Simulation summary

SrMgCu2Hg2 (P-3m1, trigonal) by r2SCAN-L => formation energy from the elements -0.2 eV/atom
ordered Sn0.25Ge0.375Si0.375 (R3m, rhombohedral) by DFT-PBEsol => formation energy from the elements 0.1 eV/atom
ordered Ba0.5Ca0.5Te (P4/mmm, tetragonal) by PBEsol+D3 => formation energy from the elements -1.7 eV/atom
Zr3IrNi2Zn3 (P-62m, hexagonal) by r2SCAN+rVV10 => formation energy from the elements -0.5 eV/atom
SrHSBr (P63mc, hexagonal) by RPA@r2SCAN => formation energy from the elements -1.6 eV/atom
Ba2AuAs (R-3m) by BEEF-vdW => formation energy from the elements -1.0 eV/atom
Cd5MgS4Se2 (Pmm2, orthorhombic) by rev-vdW-DF2 (remark: doubtful: it includes the strain energy of another functional's geometry) => formation energy from the elements -0.8 eV/atom
LaPtSb (I41md, tetragonal) by r2SCAN+rVV10+SOC (remark: doubtful: it includes the strain energy of another functional's geometry) => formation energy from the elements -1.3 eV/atom